Relaxed structures from a DFT study of RhCl3 adsorbed on Al/Rh-terminated RhAl(110) precovered with 4.9 C2H5 per nm²

They can include metastable forms and reference structures, such as a clean host or a free molecule. Learned potentials proposed many of the starting structures, and made any amorphous part.

A slab (Al32C10Cl3H25Rh33), relaxed in rev-vdW-DF2 with the first 32 atoms held:
103
Lattice="10.3569 0 0 -3.4523 9.7646 0 0 0 25" pbc="T T F"
Rh 0.863 1.221 6
Al 3.452 1.221 6
Rh 6.042 1.221 6
Al 8.631 1.221 6
Al 0 3.662 6
Rh 2.589 3.662 6
Al 5.178 3.662 6
Rh 7.768 3.662 6
Rh -0.863 6.103 6
Al 1.726 6.103 6
Rh 4.315 6.103 6
Al 6.905 6.103 6
Al -1.726 8.544 6
Rh 0.863 8.544 6
Al 3.452 8.544 6
Rh 6.042 8.544 6
Al 0 0 8.114
Rh 2.589 0 8.114
Al 5.178 0 8.114
Rh 7.768 0 8.114
Rh -0.863 2.441 8.114
Al 1.726 2.441 8.114
Rh 4.315 2.441 8.114
Al 6.905 2.441 8.114
Al -1.726 4.882 8.114
Rh 0.863 4.882 8.114
Al 3.452 4.882 8.114
Rh 6.042 4.882 8.114
Rh -2.589 7.324 8.114
Al 0 7.324 8.114
Rh 2.589 7.324 8.114
Al 5.179 7.324 8.114
Rh 0.902 1.195 10.201
Al 3.456 1.216 10.245
Rh 6.047 1.222 10.207
Al 8.625 1.235 10.229
Al -0.015 3.649 10.241
Rh 2.569 3.656 10.204
Al 5.193 3.661 10.242
Rh 7.768 3.661 10.249
Rh -0.885 6.108 10.207
Al 1.729 6.084 10.237
Rh 4.326 6.097 10.161
Rh 0.883 8.535 10.172
Al 3.46 8.531 10.245
Rh 6.039 8.546 10.199
Al 6.921 6.101 10.27
Al -1.703 8.557 10.253
Rh -0.804 2.383 12.22
Rh 4.335 2.462 12.2
Rh 0.868 4.839 12.224
Rh 4.34 9.744 12.229
Al 3.482 4.883 12.343
Rh 6.032 4.912 12.34
Rh 2.583 7.239 12.336
Rh -2.503 7.333 12.267
Al 0.037 7.333 12.31
Al 5.146 7.307 12.35
Al 1.758 9.684 12.32
Al -3.446 9.756 12.314
Rh 2.721 0.043 12.373
Al 1.767 2.449 12.555
Al 6.874 2.468 12.591
Al 8.611 4.899 12.59
C 4 0.233 14.244
H 7.867 0.44 14.165
H 0.462 4.721 14.21
H 1.618 9.635 14.241
C 7.662 1.56 14.287
C -0.659 4.677 14.344
Rh 0.931 0.827 14.393
H 4.105 1.324 14.386
H 8.691 1.905 14.49
C 6.196 4.904 14.52
C 2.345 7.03 14.51
Cl 7.14 8.333 14.473
H 2.294 5.954 14.729
H -0.774 3.666 14.761
H 7.066 4.298 14.806
H 6.448 5.938 14.788
H 1.355 7.415 14.785
Cl 2.029 2.837 14.891
H -1.077 6.736 14.989
H 4.723 3.396 15.104
H 4.088 5.045 15.097
H 4.418 7.323 15.188
C 4.982 4.442 15.308
H 3.428 8.78 15.267
C -0.969 5.729 15.416
C 3.399 7.69 15.388
H 5.828 1.433 15.544
H -0.337 8.369 15.454
C 6.896 1.669 15.621
C 0.012 9.401 15.553
H -1.915 5.509 15.93
H 2.625 0.227 15.952
H 6.979 2.687 16.023
H -0.173 5.76 16.179
H 0.802 9.42 16.326
H 7.353 0.997 16.364
H 5.172 4.528 16.397
Cl -0.129 1.04 16.485
H 3.188 7.485 16.455

A slab (Al32C10Cl3H25Rh33), relaxed in rev-vdW-DF2 with the first 32 atoms held:
103
Lattice="10.3569 0 0 -3.4523 9.7646 0 0 0 25" pbc="T T F"
Rh 0.863 1.221 6
Al 3.452 1.221 6
Rh 6.042 1.221 6
Al 8.631 1.221 6
Al 0 3.662 6
Rh 2.589 3.662 6
Al 5.178 3.662 6
Rh 7.768 3.662 6
Rh -0.863 6.103 6
Al 1.726 6.103 6
Rh 4.315 6.103 6
Al 6.905 6.103 6
Al -1.726 8.544 6
Rh 0.863 8.544 6
Al 3.452 8.544 6
Rh 6.042 8.544 6
Al 0 0 8.114
Rh 2.589 0 8.114
Al 5.178 0 8.114
Rh 7.768 0 8.114
Rh -0.863 2.441 8.114
Al 1.726 2.441 8.114
Rh 4.315 2.441 8.114
Al 6.905 2.441 8.114
Al -1.726 4.882 8.114
Rh 0.863 4.882 8.114
Al 3.452 4.882 8.114
Rh 6.042 4.882 8.114
Rh -2.589 7.324 8.114
Al 0 7.324 8.114
Rh 2.589 7.324 8.114
Al 5.179 7.324 8.114
Rh 0.896 1.194 10.194
Rh 6.032 1.245 10.217
Al 8.631 1.233 10.228
Al -0.021 3.655 10.241
Rh 2.584 3.667 10.21
Rh -0.866 6.101 10.194
Al 1.729 6.094 10.239
Rh 4.336 6.086 10.161
Al 6.913 6.084 10.239
Al -1.72 8.543 10.237
Rh 0.888 8.531 10.174
Al 3.461 8.536 10.237
Rh 6.035 8.556 10.201
Al 3.457 1.21 10.252
Al 5.193 3.651 10.287
Rh 7.768 3.659 10.251
Rh -0.82 2.37 12.225
Rh 0.863 4.86 12.235
Rh 7.769 7.296 12.193
Rh 4.35 9.749 12.217
Al 1.708 2.437 12.317
Rh 4.343 2.378 12.291
Al 3.497 4.906 12.344
Al 0.028 7.348 12.331
Rh 2.588 7.272 12.319
Al 5.145 7.306 12.342
Rh -0.834 9.682 12.33
Al 1.754 9.721 12.325
Rh 6.062 4.933 12.364
Al -3.424 9.702 12.496
Al 6.867 2.489 12.611
Al -1.69 4.902 12.597
H 7.857 0.456 14.133
C 7.774 1.587 14.249
H 0.619 4.664 14.268
H -0.001 7.6 14.277
C -0.296 8.685 14.257
Rh 1.212 1.207 14.376
H 8.834 1.85 14.431
C -0.508 4.683 14.351
Cl 2.987 2.756 14.464
C 6.454 5.074 14.532
C 2.674 6.82 14.47
H -0.672 3.65 14.682
H 2.756 5.737 14.659
H 6.708 6.129 14.714
H 1.732 9.408 14.732
H 7.366 4.507 14.761
H 1.667 7.069 14.825
H -1.27 8.631 14.755
Cl 6.733 9.11 14.833
H 4.741 7.292 15.035
H -1.547 6.46 15.243
H 3.624 8.645 15.223
C 0.719 9.364 15.171
C 3.707 7.554 15.31
H 3.869 0.624 15.412
H 5.176 3.557 15.439
H 4.427 5.151 15.374
H 5.97 1.608 15.538
C 5.378 4.629 15.506
C -0.859 5.646 15.511
C 7.056 1.753 15.603
H 7.241 2.754 16.012
H 0.044 6.097 15.951
H 0.819 8.809 16.122
H 7.463 1.031 16.331
H -1.344 5.07 16.314
Cl 0.528 2.09 16.44
H 3.593 7.297 16.38
H 5.715 4.832 16.542

A slab (Al32C10Cl3H25Rh33), relaxed in rev-vdW-DF2 with the first 32 atoms held:
103
Lattice="10.3569 0 0 -3.4523 9.7646 0 0 0 25" pbc="T T F"
Rh 0.863 1.221 6
Al 3.452 1.221 6
Rh 6.042 1.221 6
Al 8.631 1.221 6
Al 0 3.662 6
Rh 2.589 3.662 6
Al 5.178 3.662 6
Rh 7.768 3.662 6
Rh -0.863 6.103 6
Al 1.726 6.103 6
Rh 4.315 6.103 6
Al 6.905 6.103 6
Al -1.726 8.544 6
Rh 0.863 8.544 6
Al 3.452 8.544 6
Rh 6.042 8.544 6
Al 0 0 8.114
Rh 2.589 0 8.114
Al 5.178 0 8.114
Rh 7.768 0 8.114
Rh -0.863 2.441 8.114
Al 1.726 2.441 8.114
Rh 4.315 2.441 8.114
Al 6.905 2.441 8.114
Al -1.726 4.882 8.114
Rh 0.863 4.882 8.114
Al 3.452 4.882 8.114
Rh 6.042 4.882 8.114
Rh -2.589 7.324 8.114
Al 0 7.324 8.114
Rh 2.589 7.324 8.114
Al 5.179 7.324 8.114
Rh 0.902 1.204 10.2
Al 3.468 1.213 10.249
Rh 6.052 1.219 10.171
Al 8.639 1.221 10.197
Al 5.175 3.672 10.213
Rh 7.757 3.678 10.169
Rh -0.837 6.079 10.228
Rh 4.296 6.127 10.195
Rh 0.866 8.519 10.169
Al 3.443 8.525 10.237
Rh 6.046 8.545 10.211
Al 0.017 3.663 10.264
Rh 2.56 3.689 10.25
Al 1.717 6.085 10.332
Al 6.883 6.103 10.256
Al -1.719 8.528 10.27
Rh 4.389 2.436 12.218
Rh 9.477 2.43 12.17
Rh 4.303 9.762 12.181
Rh 5.991 4.77 12.298
Al 8.585 4.834 12.334
Rh -2.56 7.242 12.284
Rh -0.772 9.728 12.346
Al 1.716 9.745 12.312
Al 0.121 0.031 12.377
Al 1.822 2.406 12.385
Al 6.938 2.436 12.386
Al 3.461 4.973 12.375
Al 0.044 7.263 12.378
Rh 2.626 7.355 12.391
Al 5.176 7.344 12.507
Rh 0.824 4.77 12.593
H 1.498 2.013 14.244
H 4.516 3.141 14.158
C 4.874 4.217 14.165
C 1.074 3.049 14.342
H -0.324 6.85 14.346
Rh 5.77 9.31 14.348
H 3.936 4.778 14.393
C -0.005 5.78 14.396
Cl 7.598 1.342 14.516
H 0.01 2.804 14.487
C 2.473 7.864 14.534
Cl 7.207 7.506 14.635
H 2.836 8.893 14.646
C -0.705 9.68 14.552
H 8.274 5.104 14.697
H 1.41 7.88 14.807
H -0.604 8.617 14.81
H 1.727 0.172 14.872
H 0.938 5.821 14.944
H 4.801 0.48 15.136
H 3.635 1.8 15.225
C -1.109 5.118 15.217
H 4.324 7.007 15.337
C 3.753 0.718 15.363
H 6.608 3.695 15.39
C 5.726 4.348 15.432
H -0.886 4.086 15.506
C 3.239 7.007 15.529
H 2.758 3.695 15.602
H 6.07 5.38 15.578
H 2.897 5.963 15.552
C 1.682 3.502 15.671
H 1.204 4.39 16.096
H -1.282 5.694 16.144
H 5.14 4.056 16.323
Cl 9.938 0.246 16.437
H 3.601 0.515 16.441
H 1.536 2.688 16.402
H 3.099 7.412 16.55

A slab (Al32C10Cl3H25Rh33), relaxed in rev-vdW-DF2 with the first 32 atoms held:
103
Lattice="10.3569 0 0 -3.4523 9.7646 0 0 0 25" pbc="T T F"
Rh 0.863 1.221 6
Al 3.452 1.221 6
Rh 6.042 1.221 6
Al 8.631 1.221 6
Al 0 3.662 6
Rh 2.589 3.662 6
Al 5.178 3.662 6
Rh 7.768 3.662 6
Rh -0.863 6.103 6
Al 1.726 6.103 6
Rh 4.315 6.103 6
Al 6.905 6.103 6
Al -1.726 8.544 6
Rh 0.863 8.544 6
Al 3.452 8.544 6
Rh 6.042 8.544 6
Al 0 0 8.114
Rh 2.589 0 8.114
Al 5.178 0 8.114
Rh 7.768 0 8.114
Rh -0.863 2.441 8.114
Al 1.726 2.441 8.114
Rh 4.315 2.441 8.114
Al 6.905 2.441 8.114
Al -1.726 4.882 8.114
Rh 0.863 4.882 8.114
Al 3.452 4.882 8.114
Rh 6.042 4.882 8.114
Rh -2.589 7.324 8.114
Al 0 7.324 8.114
Rh 2.589 7.324 8.114
Al 5.179 7.324 8.114
Rh 0.868 1.212 10.219
Rh 6.046 1.218 10.18
Al 8.621 1.207 10.225
Al -0.006 3.669 10.219
Rh 2.592 3.67 10.201
Rh 7.73 3.682 10.175
Rh -0.866 6.095 10.201
Rh 4.326 6.103 10.196
Rh 0.895 8.532 10.193
Rh 6.044 8.535 10.19
Al 3.462 1.21 10.259
Al 5.178 3.662 10.275
Al 1.73 6.093 10.277
Al 6.907 6.104 10.278
Al -1.719 8.547 10.252
Al 3.46 8.535 10.289
Rh 9.444 2.491 12.175
Rh 0.875 4.807 12.304
Al 0.043 7.31 12.344
Rh -0.777 9.692 12.257
Rh 7.838 0.046 12.369
Al 1.841 2.427 12.358
Rh 4.353 2.365 12.352
Al 6.889 2.453 12.366
Al 3.479 4.868 12.374
Rh 6.039 4.893 12.406
Al 8.569 4.891 12.431
Rh -2.529 7.343 12.351
Rh 2.596 7.281 12.402
Al 5.207 7.347 12.371
Al 1.798 9.752 12.395
Al 6.899 9.75 12.394
Cl 1.145 0.585 14.366
H 8.772 1.53 14.43
Rh 0.46 2.807 14.375
C 7.97 0.771 14.476
C 3.981 2.288 14.514
Cl -0.321 4.916 14.463
C 5.724 5.134 14.559
C 2.969 7.17 14.564
C -2.269 7.29 14.559
H 7.058 1.339 14.716
H 2.922 2.536 14.699
H 4.05 7.307 14.681
H 4.669 4.938 14.779
H 5.893 6.191 14.804
H 7.839 6.253 14.765
H 3.839 0.139 14.927
H 4.557 3.135 14.882
H -0.069 7.576 14.876
H 7.23 7.894 14.881
H 2.517 8.126 14.86
H 2.644 5.042 15.139
H 5.423 0.837 15.312
C 4.342 1.039 15.305
H 6.426 3.188 15.293
H 7.67 4.433 15.336
C -1.043 7.683 15.386
H 5.619 8.873 15.41
C 6.592 4.261 15.457
C 2.503 6.072 15.507
C 4.827 9.602 15.636
H -1.095 8.717 15.742
H 1.442 6.164 15.758
H 3.949 9.049 15.992
H -0.985 7.039 16.282
H 4.033 1.16 16.361
H 8.65 0.45 16.479
H 6.354 4.467 16.518
H 3.066 6.149 16.456
Cl 0.376 2.592 16.685

A slab (Al32C10Cl3H25Rh33), relaxed in rev-vdW-DF2 with the first 32 atoms held:
103
Lattice="10.3569 0 0 -3.4523 9.7646 0 0 0 25" pbc="T T F"
Rh 0.863 1.221 6
Al 3.452 1.221 6
Rh 6.042 1.221 6
Al 8.631 1.221 6
Al 0 3.662 6
Rh 2.589 3.662 6
Al 5.178 3.662 6
Rh 7.768 3.662 6
Rh -0.863 6.103 6
Al 1.726 6.103 6
Rh 4.315 6.103 6
Al 6.905 6.103 6
Al -1.726 8.544 6
Rh 0.863 8.544 6
Al 3.452 8.544 6
Rh 6.042 8.544 6
Al 0 0 8.114
Rh 2.589 0 8.114
Al 5.178 0 8.114
Rh 7.768 0 8.114
Rh -0.863 2.441 8.114
Al 1.726 2.441 8.114
Rh 4.315 2.441 8.114
Al 6.905 2.441 8.114
Al -1.726 4.882 8.114
Rh 0.863 4.882 8.114
Al 3.452 4.882 8.114
Rh 6.042 4.882 8.114
Rh -2.589 7.324 8.114
Al 0 7.324 8.114
Rh 2.589 7.324 8.114
Al 5.179 7.324 8.114
Rh 0.9 1.193 10.2
Rh 6.024 1.245 10.21
Al 8.635 1.239 10.237
Al -0.012 3.659 10.235
Rh 2.588 3.661 10.204
Rh -0.859 6.091 10.204
Al 1.743 6.099 10.243
Rh 4.324 6.092 10.16
Al 6.911 6.086 10.231
Al -1.72 8.541 10.239
Rh 0.878 8.529 10.171
Al 3.466 8.549 10.238
Rh 6.036 8.564 10.204
Al 3.449 1.2 10.258
Al 5.186 3.649 10.28
Rh 7.771 3.656 10.251
Rh 7.794 0.021 12.22
Rh -0.795 2.393 12.226
Rh 0.911 4.865 12.231
Rh 7.767 7.287 12.184
Al 1.728 2.425 12.334
Rh 4.329 2.366 12.289
Rh 6.046 4.935 12.336
Al 0.083 7.321 12.315
Al 5.175 7.312 12.335
Rh 2.66 7.362 12.338
Al 1.724 9.73 12.31
Al 3.485 4.923 12.352
Rh -0.865 9.625 12.363
Al 6.898 9.704 12.502
Al 6.875 2.475 12.592
Al -1.707 4.892 12.586
H 7.73 0.448 14.244
H 0.536 4.69 14.174
H 0.112 7.5 14.225
C -0.585 8.387 14.237
C -0.585 4.496 14.307
Rh 1.168 1.176 14.38
C 7.492 1.545 14.351
H -1.571 7.931 14.425
Cl 3.032 2.642 14.483
H -0.558 3.411 14.5
C 6.532 5.045 14.465
C 2.826 7.675 14.514
H 7.216 5.898 14.595
H 8.443 1.935 14.742
H 7.112 4.153 14.733
H 3.891 7.847 14.73
H 2.344 8.629 14.772
Cl 6.596 9.143 14.842
H 5.4 1.433 15.041
H 2.69 5.585 15.199
H 4.885 6.185 15.32
H 4.172 0.01 15.36
C 6.407 1.627 15.436
H 4.637 4.426 15.385
H 1.193 6.491 15.362
C 2.283 6.58 15.421
C 5.39 5.221 15.45
C -0.146 9.122 15.509
H -1.139 6.235 15.598
C -0.921 5.16 15.661
H 6.373 2.626 15.892
H -0.958 9.746 15.916
H 8.559 4.674 16.107
H 6.608 0.902 16.244
H 0.107 8.392 16.299
H -0.089 5.009 16.364
Cl 0.532 2.065 16.467
H 5.789 5.205 16.484
H 2.527 6.806 16.476

A slab (Al32C10Cl3H25Rh33, net moment 1.5 μB), relaxed in rev-vdW-DF2 with the first 32 atoms held:
103
Lattice="10.3569 0 0 -3.4523 9.7646 0 0 0 25" pbc="T T F"
Rh 0.863 1.221 6
Al 3.452 1.221 6
Rh 6.042 1.221 6
Al 8.631 1.221 6
Al 0 3.662 6
Rh 2.589 3.662 6
Al 5.178 3.662 6
Rh 7.768 3.662 6
Rh -0.863 6.103 6
Al 1.726 6.103 6
Rh 4.315 6.103 6
Al 6.905 6.103 6
Al -1.726 8.544 6
Rh 0.863 8.544 6
Al 3.452 8.544 6
Rh 6.042 8.544 6
Al 0 0 8.114
Rh 2.589 0 8.114
Al 5.178 0 8.114
Rh 7.768 0 8.114
Rh -0.863 2.441 8.114
Al 1.726 2.441 8.114
Rh 4.315 2.441 8.114
Al 6.905 2.441 8.114
Al -1.726 4.882 8.114
Rh 0.863 4.882 8.114
Al 3.452 4.882 8.114
Rh 6.042 4.882 8.114
Rh -2.589 7.324 8.114
Al 0 7.324 8.114
Rh 2.589 7.324 8.114
Al 5.179 7.324 8.114
Rh 0.86 1.222 10.187
Al 3.453 1.223 10.248
Rh 6.046 1.223 10.178
Rh 2.6 3.661 10.182
Rh 7.741 3.679 10.191
Rh -0.852 6.096 10.18
Rh 4.336 6.089 10.197
Rh 0.858 8.545 10.189
Rh 6.043 8.54 10.192
Al 8.623 1.22 10.261
Al -0.006 3.662 10.256
Al 5.177 3.665 10.294
Al 1.732 6.099 10.262
Al 6.911 6.113 10.303
Al -1.729 8.54 10.257
Al 3.455 8.538 10.268
Rh 2.575 0.019 12.242
Rh 9.471 2.438 12.244
Al 5.196 0.013 12.348
Rh 2.572 7.313 12.257
Rh 4.279 2.397 12.363
Al 6.876 2.433 12.379
Al 1.722 2.471 12.361
Rh 0.836 4.864 12.36
Al 3.437 4.864 12.39
Rh 6.043 4.899 12.426
Al 8.62 4.907 12.365
Al -0.012 7.295 12.389
Al 5.202 7.338 12.397
Rh -2.547 7.409 12.371
Rh 4.293 9.753 12.384
Al 6.866 9.763 12.391
C 4.248 2.144 14.536
C 0.991 4.631 14.54
C -1.826 7.407 14.476
C 7.575 0.002 14.578
C 6.177 4.888 14.601
H -0.76 7.67 14.641
H 2.834 0.462 14.67
H -0.342 2.9 14.837
H -1.909 6.363 14.803
H 6.842 0.771 14.865
H 5.256 2.376 14.9
H 1.388 2.499 14.928
H 3.605 2.961 14.892
H 5.186 4.556 14.936
H 1.988 4.947 14.882
H 0.307 5.406 14.913
H 6.288 5.939 14.894
H 2.79 8.033 14.874
H 4.523 0.013 15.012
H 8.546 0.358 14.951
H 7.217 2.986 15.012
H 8.283 4.393 15.003
C 3.779 0.821 15.127
H 4.507 7.659 15.095
C 0.643 3.284 15.161
C 3.748 8.445 15.241
H -2.558 9.367 15.166
C 7.262 4.062 15.267
H 6.621 8.048 15.337
C -2.667 8.295 15.394
H 3.586 0.926 16.213
H 0.631 3.371 16.265
H 3.641 8.583 16.336
H 7.177 4.138 16.368
H -2.358 8.146 16.445
Cl 1.207 6.452 17.515
Cl 3.272 3.739 17.654
Rh 3.358 5.947 17.725
Cl 5.546 6.225 17.915
